Simulation summary

When the CsLi2Sb(100) surface in Pmmn (d_slab = 4.8 Å) is calculated with r²SCAN, the surface formation energy is 0.4 J/m^2.
We ran HISS on the AsNbNi(100) surface in Pnma (d_slab = 12.5 Å) (remark: doubtful: it includes the strain energy of another functional's geometry) and found that its surface formation energy is 2.7 J/m^2.
When the C2GeTi4Zn(11-20) surface in P-6m2 (d_slab = 7.6 Å) is calculated with DFT-LDA (remark: doubtful: it includes the strain energy of another functional's geometry), the surface formation energy is 2.5 J/m^2.
When the (001) surface of Mg3PtPd in Cmcm (9.1 Å film) is calculated with PET-MAD-S 1.6 (machine-learned potential), the surface formation energy is 1.1 J/m^2.
We ran HSE on the BiMg2N(11-20) surface in R-3m (d_slab = 8.2 Å) (remark: doubtful: it includes the strain energy of another functional's geometry) and found that its surface formation energy is 1.2 J/m^2.
We ran EAM (force field) on the MoTi2(001) surface in I4/mmm (d_slab = 4.7 Å) and found that its surface formation energy is 1.4 J/m^2.
When the Al2Hf3(100) surface in P42/mnm (d_slab = 15.0 Å) is calculated with r²SCAN+SOC (remark: doubtful: it includes the strain energy of another functional's geometry), the surface formation energy is 2.2 J/m^2.
When the Al4CuMo(101) surface in P4/mmm (d_slab = 6.7 Å) is calculated with r²SCAN (remark: doubtful: the cells may differ in a second way, such as a distortion that only some of them made, so their differences needn't come from the stated change), the surface formation energy is 1.1 J/m^2.
We ran r²SCAN+SOC on the CaHgSn(10-10) surface in P63mc (d_slab = 8.3 Å) (remark: doubtful: it includes the strain energy of another functional's geometry) and found that its surface formation energy is 1.0 J/m^2.
We ran mBEEF on the (001) surface of AuO in C2/c (7.7 Å film) (remark: doubtful: it includes the strain energy of another functional's geometry) and found that its surface formation energy is 1.1 J/m^2.
We ran HSE on the BaKSb(110) surface in F-43m (d_slab = 11.5 Å) and found that its surface formation energy is 0.3 J/m^2.
When the (10-10) surface of IrPt2 in P-3m1 (16.7 Å film) is calculated with r²SCAN+SOC, the surface formation energy is 2.0 J/m^2.
When the Ir5V(100) surface in Cmmm (d_slab = 3.8 Å) is calculated with GGA-PBEsol, the surface formation energy is 3.5 J/m^2.
When the ordered Mg0.5Hg0.5S(100) surface in Pna21 (d_slab = 14.2 Å) is calculated with SevenNet-0 (machine-learned potential), the surface formation energy is 0.3 J/m^2.
We ran TPSS on the (11-20) surface of Ga2Al3P5 in R3m (7.7 Å film) (remark: doubtful: it includes the strain energy of another functional's geometry) and found that its surface formation energy is 0.8 J/m^2.
We ran HSE on the GaHf2Ni2(100) surface in P4/mbm (d_slab = 10.3 Å) (remark: doubtful: it includes the strain energy of another functional's geometry) and found that its surface formation energy is 2.3 J/m^2.
When the MoRu3Si2(101) surface in P4/mmm (d_slab = 11.0 Å) is calculated with DFT-LDA (remark: doubtful: it includes the strain energy of another functional's geometry), the surface formation energy is 3.1 J/m^2.
We ran GGA-PBEsol on the NiPt4V5(101) surface in P4/mmm (d_slab = 7.9 Å) and found that its surface formation energy is 2.9 J/m^2.
We ran r²SCAN on the BaFLaS2(100) surface in P4/nmm (d_slab = 8.3 Å) and found that its surface formation energy is 0.7 J/m^2.
We ran GGA-PBEsol on the CuPt2Si2Sr(10-10) surface in P-3m1 (d_slab = 7.2 Å) and found that its surface formation energy is 1.7 J/m^2.
We ran HISS on the Ni4Zn(10-11) surface in R-3m (d_slab = 4.3 Å) (remark: doubtful: it includes the strain energy of another functional's geometry) and found that its surface formation energy is 1.3 J/m^2.
We ran GGA-PBEsol on the ordered In0.8Ga0.2As(100) surface in I-4 (d_slab = 9.5 Å) and found that its surface formation energy is 0.8 J/m^2.
We ran r²SCAN+rVV10 on the Fe4Hf5Mn(110) surface in P4/mmm (d_slab = 8.8 Å) (remark: doubtful: it includes the strain energy of another functional's geometry) and found that its surface formation energy is 2.3 J/m^2.
When the NiS2Te(11-20) surface in R-3m (d_slab = 5.1 Å) is calculated with HSE (remark: doubtful: it includes the strain energy of another functional's geometry), the surface formation energy is 0.3 J/m^2.
We ran optB86b-vdW on the (001) surface of wolframite-type GaTaO4 in P2/c (12.4 Å film) (remark: doubtful: it includes the strain energy of another functional's geometry) and found that its surface formation energy is 1.7 J/m^2.
We ran GGA-PBEsol on the (11-20) surface of La2Pt2SbP in P3m1 (4.4 Å film) and found that its surface formation energy is 1.0 J/m^2.
When the AuInNi2Sb(11-20) surface in P3m1 (d_slab = 6.3 Å) is calculated with MACE-MPA-0 (machine-learned potential), the surface formation energy is 0.8 J/m^2.
We ran MACE-MPA-0 (machine-learned potential) on the (001) surface of Co4CuSe8 in F-43m (9.8 Å film) and found that its surface formation energy is 0.4 J/m^2.
We ran DFT-LDA on the GaN6Sc5(010) surface in C2/m (d_slab = 9.4 Å) (remark: doubtful: it includes the strain energy of another functional's geometry) and found that its surface formation energy is 2.8 J/m^2.
We ran HSE on the (11-20) surface of HgSbAs in P3m1 (4.0 Å film) (remark: doubtful: it includes the strain energy of another functional's geometry) and found that its surface formation energy is 0.1 J/m^2.
When the (100) surface of BeZnS2 in Pna21 (6.2 Å film) is calculated with WC (remark: doubtful: it includes the strain energy of another functional's geometry), the surface formation energy is 0.7 J/m^2.
We ran DFT-LDA on the CdSb2Sn(110) surface in I-42d (d_slab = 13.8 Å) (remark: doubtful: it includes the strain energy of another functional's geometry) and found that its surface formation energy is 0.6 J/m^2.